Formula  Symmetry  Theory  Remark  Result
Tl₂BaP₄O₁₂  No. 82  r2SCAN  -  electric field gradient V_zz at Tl -6.76 ×10²¹ V/m²; EFG asymmetry parameter η at the Tl site 0.33; electric field gradient V_zz at Ba -3.96 ×10²¹ V/m²; EFG asymmetry parameter η at the Ba site 0.00; modulus of the barium nuclear quadrupole coupling e²Qq/h 22.6 MHz; Ba NQR frequency ν_NQR (highest line) 11.3 MHz
Na₃Ce₂PrS₆  No. 12  HSE06  4f levels left out  calculated direct band gap 2.87 eV